{"compound": "CuAuSi(1 1 0)", "space_group": "No. 216", "system": "10.1 Å thick film", "method": "DFT (LDA)", "remark": "doubtful", "density of states within about 0.2 eV of the Fermi level [states/eV per atom]": 0.402}
{"compound": "Zn3Cu2Nb", "space_group": "No. 123", "method": "MACE-MPA-0 (machine-learned potential)", "remark": "doubtful: it relaxed to a cell whose proportions differ from the given one's by over 8%", "shear modulus (Hill average) [GPa]": 51.57, "Young's modulus (Hill average) [GPa]": 137.0, "elastic constant C11 [GPa]": 188.7, "elastic constant C12 [GPa]": 105.3, "elastic constant C13 [GPa]": 119.6, "elastic constant C33 [GPa]": 142.1}
{"compound": "Cu5IrZr6", "space_group": "No. 65", "method": "r2SCAN+SOC", "density of states within about 0.4 eV of the Fermi level [states/eV per atom]": 0.872}
{"compound": "Cu2CdSnTe4", "space_group": "I-42m", "method": "B1WC", "calculated gap between filled and empty levels [eV]": 0.644}